Calculated properties

According to SevenNet-0 (machine-learned potential), Cd substituting for Bi (site 1 of 3) in AgBi3S5 (C2/m) (1 in 18) has a substitution energy E_sub of -0.28 eV.

According to rVV10, Bi substituting for Te (site 2 of 2) in Ga8Te2Se5S (P1) (1 in 4) has a substitution energy E_sub of 1.13 eV.

At the DFT-LDA level, Ga substituting for Hg in MgHg2S3 (Imm2) (1 in 10) shows a substitution energy E_sub of -0.26 eV.

At the r²SCAN level, a Be atom occupying a Ni lattice site in wolframite-type NiMoO4 (P2/c, monoclinic) (1/4 substitution) (remark: not the ground state) shows a substitution energy E_sub of -2.82 eV.

At the r2SCAN+SOC level, a Mg atom occupying an In lattice site in ZrIn6 (Fm-3m, cubic) (1/24 substitution) (remark: doubtful: it includes the strain energy of another functional's geometry) shows a substitution energy E_sub of -0.38 eV.

At the mBEEF level, a Mo atom occupying a Si lattice site in orthorhombic SiSe2 (1/12 substitution) (remark: doubtful: it includes the strain energy of another functional's geometry) shows a substitution energy E_sub of 1.91 eV.

At the OFR2 level, a Ni atom occupying an Al lattice site (next to 9 Al and 3 Mo) in MoAl5 (R-3c, rhombohedral) (1/40 substitution) (remark: doubtful: it includes the strain energy of another functional's geometry) shows a substitution energy E_sub of -0.24 eV.

According to r²SCAN, an Y atom occupying a Nb lattice site in CuAu-type NbIr (1/16 substitution) (remark: doubtful) has a substitution energy E_sub of 0.62 eV.